DFT results

r²SCAN gives ordered Cs0.5Li1.5S in P-3m1 (-1% (0001) biaxial strain) (remark: doubtful) a lattice constant c of 6.417 Å.